SevenNet-l3i5 (machine-learned potential) run on Mg2BiSb3O12 in Cmm2 finished: mean atomic volume = 12.1 Å³/atom